## K₂FCl (space group R3̄m)
SevenNet-0 (machine-learned potential) results
lowest optical phonon at the zone centre (negative if imaginary): 90.87 cm⁻¹